- Ag5SbSe4 (C2/m): PET-MAD-S 1.6 (machine-learned potential) frequency of the lowest Γ-point optical mode (negative values denote imaginary frequencies) -40.57 1/cm
- tetragonal Pd₂GdSi₂ (#139): PBEsol unit-cell edge length a 4.110 Å, lattice parameter c 9.936 Å, crystal density 8.434 g/cm3, average distance from each atom to its closest neighbor 2.534 Å, distance from palladium to the closest atom in its first coordination shell 2.443 Å, d_max from Pd to its first coordination shell 2.443 Å
- NiRuAl3 (Cmcm): PET-OMat-S (machine-learned potential) ΔEf -0.55 eV atom⁻¹
- triclinic C₉H₇P₃ (#2): r2SCAN+D3(BJ) (remark: doubtful: the cell isn't fully relaxed) electron effective mass 1.62 m_e
- Li2CN2 (I4/mmm), +1% biaxial strain in the (001) plane: optB88-vdW electron effective mass 0.85 m_e
- VInO₄-III, +3% biaxial strain in the (001) plane, other dimensions held: TASK theoretical lowest direct band-gap energy E_dir 4.086 eV
- C16H2Br2F10N4 (P-1), at 6 GPa: AM05 theoretical bandgap energy 1.58 eV
- cubic GeSnO₃ (#221): HSE06 optical absorption threshold at 10 per micron 4.187 eV, optical reflectance for 589 nm light 17.33 %, extinction coefficient at 589 nm 0.000, real refractive index (193 nm) 1.740, extinction coefficient at 193 nm 2.026
- trigonal Pt₂Ta₂Se₅Te₃ (#156): rVV10 unit-cell edge length a 3.770 Å, lattice parameter c 24.21 Å, crystal density 8.521 g/cm3, average distance from each atom to its closest neighbor 2.671 Å
- FeB-type ZrGe, -2.25% biaxial strain in the (001) plane: LDA average DOS within approximately ±0.2 eV of the Fermi level 0.237 states/eV per atom
- orthorhombic MnSb₄ (#69): MVS magnetic moment per atom 0.00 μB per atom
- tetragonal Co₆Ti₄ScMg (#139), at 5 GPa: PBEsol V/N 12.7 Å³/atom
- Tl3AsTe3 (R3m): r2SCAN electron effective mass 0.30 m_e
- triclinic C₁₈H₁₄O₂Se₂ (#2), +0.75% biaxial strain in the (010) plane: GW (G0W0 from HSE06) theoretical lowest direct band-gap energy E_dir 2.606 eV
- beta-cristobalite SiO₂ (#122): HSE06 (remark: doubtful: two programs disagree under PBEsol) directional harmonic mean hole mass ⟨1/mh*⟩⁻¹ 2.501 m_e
- La3Cu4Ge4 (I-43m): PBEsol V/N 19.6 Å³/atom
- ilmenite-type CuVO3 (R-3), +4.5% uniaxial strain along [0001], other dimensions held: MACE-MPA-0 (machine-learned potential) ΔE vs. the undeformed cell 12.16 meV atom⁻¹, σ_uniaxial (tensile > 0) 7.124 GPa
- Ti2Fe2Co2AlGa (P-4m2), on the lattice of Ti2Fe2Ir2AlGa: PBEsol average DOS within approximately ±0.2 eV of the Fermi level 0.217 states/eV per atom, modulus of rigidity (Hill average) 97.27 GPa, Hill-averaged Young's modulus 234.8 GPa, elastic tensor component C11 263.0 GPa, elastic tensor component C12 68.11 GPa, elastic tensor component C13 69.12 GPa
- tetragonal Rh₂W (#139): AM05 V/N 14.1 Å³/atom
- ZnSnS3 (R-3): PBE0 theoretical bandgap energy 2.93 eV
- trigonal Hg₃Mg₃Se₅Te (#156), on the lattice of Cd3Hg3Se5Te: SG4 B0 39 GPa
- rhombohedral NiPdF₆ (#148), spins parallel: r2SCAN V/N 11.6 Å³/atom
- monoclinic SbAlBr₆ (#12): HSE06+D3 V/N 37.2 Å³/atom
- orthorhombic PdHf₂N (#63), +3% uniaxial strain along [100]: HSE12s theoretical bandgap energy 0.00 eV
- monoclinic Ru₃ZrGe₂Si₂ (#6): SG4 V/N 14.5 Å³/atom
- orthorhombic AlCu₂Sc₂ (#71): PBEsol V/N 16.7 Å³/atom
- tetragonal AuUSb₂ (#129), +3% biaxial strain in the (001) plane: PBEsol average DOS within approximately ±0.4 eV of the Fermi level 1.734 states/eV per atom, ΔE vs. the undeformed cell 18.17 meV atom⁻¹, mean in-plane stress (negative in compression) 3.866 GPa
- trigonal Sn₃Br₄I₂ (#164), -2% biaxial strain in the (0001) plane: rev-vdW-DF2 directional harmonic mean hole mass ⟨1/mh*⟩⁻¹ 1.091 m_e, ΔE vs. the undeformed cell 2.770 meV atom⁻¹, mean in-plane stress (negative in compression) -0.605 GPa
- triclinic SnIn₂CdAs₃P (#1): PBEsol V/N 27.4 Å³/atom
- CoNi3GeSi3 (R3), -3% biaxial strain in the (0001) plane: r2SCAN out-of-plane strain normal to (0001) 3.119 %
- cubic Hg₃PbTe₄ (#215): MACE-MPA-0 (machine-learned potential) V/N 40.2 Å³/atom
- trigonal CrSeS (#156): HSE06 average DOS within approximately ±0.2 eV of the Fermi level 0.331 states/eV per atom, spin polarization ratio near the Fermi energy 41.87 %, maximum site-projected spin moment 2.956 Bohr magnetons